DFT results

amorphous SiO2 with 4.1 F per nm², ligand transfer F* + HCOOH → HCOO* + HF, which hands HCOO to a top Si atom (originally bonded to 3 O and 1 F), 1.45 nm² cell / RPBE//r2SCAN+rVV10 (remark: r2SCAN+rVV10 missed its lab check on barriers; one patch of a glass that a learned potential made; the surface is metastable, as it has a lower form) / activation barrier (from the adsorbed state): 0.94 eV / transition-state energy (relative to the separated reactants): 1.15 eV / reverse barrier (from the adsorbed products): 0.56 eV / overall barrier (largest rise from any state to a later one, desorption included): 1.15 eV
otherwise Cl-saturated Ge(001)(2×1), reaction SbH3(g) → SbH2* + H* (dissociative adsorption) at the two atoms of one dimer (bare Ge and bare Ge), slab model with a 2.56 nm² lateral cell / RPBE//r2SCAN+rVV10 (remark: r2SCAN+rVV10 missed its lab check on barriers) / activation barrier (from the adsorbed state): 0.72 eV / transition-state energy (relative to the separated reactants): 0.22 eV / reverse barrier: 1.45 eV
Si(110), with one H on each top Si atom, etch step (*Si)(*SiH)SiF2 + HF(g) + NH3(g) → (*Si)SiF3 + *SiH2 + NH3(g) (HF breaking the Si-Si chain bond, with NH3 as the proton's relay; once the site has reacted with 1 HF), 1.25 nm² cell / HSE06-D3(BJ)//r2SCAN+rVV10 with a ωB97M-V cluster correction (remark: r2SCAN+rVV10 missed its lab check on barriers) / activation barrier (from the adsorbed state): 0.90 eV
(10-10) face of beta-Si3N4 carrying 4.5 NH2 and 4.5 NH groups per square nanometer, etch step (*N)3SiF + HF(g) → (*N)2SiF2 + *NH (HF breaking the Si-N back bond, with a neighbouring group of the surface as the proton's relay), simulation box with 1.32 nm² in-plane area / RPBE//r2SCAN+rVV10 (remark: r2SCAN+rVV10 missed its lab check on barriers) / activation barrier (from the adsorbed state): 2.00 eV / transition-state energy (relative to the separated reactants): 1.39 eV / reverse barrier: 1.41 eV
hydrogen-terminated (100) surface of Si0.5Ge0.5 (2×1 reconstruction, one H per dimer atom), reaction Si-H* + Ti(NMe2)4 → Si-Ti(NMe2)3* + HNMe2 (ligand exchange on a hydrogen-ended surface), slab model with a 1.22 nm² lateral cell / RPBE//r2SCAN+rVV10 (remark: not checked against measurements; a lower path may exist; one random arrangement of the alloy; the saddle covers only part of the step) / activation barrier (from the adsorbed state): 0.69 eV / transition-state energy (relative to the separated reactants): 1.23 eV / reverse barrier (from the adsorbed products): -0.18 eV / overall barrier (largest rise from any state to a later one, desorption included): 1.41 eV
hydroxylated α-Al2O3(0001), with 15.3 bridging OH per nm², reaction O-H* + SiMe(NMe2)3 → O-SiMe(NMe2)2* + HNMe2 (first ligand exchange), 1.37 nm² cell / r2SCAN+rVV10 (remark: this method missed its lab check on barriers) / activation barrier (from the adsorbed state): 2.11 eV / transition-state energy (relative to the separated reactants): 1.27 eV / reverse barrier (from the adsorbed products): 2.52 eV / overall barrier (largest rise from any state to a later one, desorption included): 2.11 eV